r2SCAN+rVV10 gives Hf0.5Zr0.5O2 + 3.12 at.% Sr + 6.25 at.% Ta (cation basis), orthorhombic Pbca, antipolar (stress-free, one quasi-random Zr15Hf14Ta2SrO64 cell) an ECN(Sr) of 6.9, a mean bond distance of Sr to its bonded neighbours of 2.387 Å, an ECN(O) of 3.4 and a mean bond distance of O to its bonded neighbours of 2.134 Å.
r2SCAN+rVV10 gives Hf0.25Zr0.75O2 with the monoclinic P21/c structure, Sr acceptors on 6.25% of the cation sublattice, O-site vacancies (3.12%) providing charge compensation (stress-free, one quasi-random Zr23Hf7Sr2O62 cell) an ECN(Sr) of 5.7, a mean bond distance of Sr to its bonded neighbours of 2.415 Å, an ECN(Zr) of 6.5, a mean bond distance of Zr to its bonded neighbours of 2.135 Å, an ECN(Hf) of 6.7 and a mean bond distance of Hf to its bonded neighbours of 2.129 Å.
r2SCAN+rVV10 predicts that tetragonal (P42/nmc) HfO2 with Sr on 3.12% of the cation sites and W on 3.12% of the cation sites (stress-free, one quasi-random Hf30SrWO64 cell) (remark: the tetragonal cell is distorted, and is tetragonal only on average) has an ECN(Sr) of 7.8, a mean bond distance of Sr to its bonded neighbours of 2.431 Å, an ECN(Hf) of 6.6, a mean bond distance of Hf to its bonded neighbours of 2.133 Å, an ECN(W) of 5.0 and a mean bond distance of W to its bonded neighbours of 1.876 Å.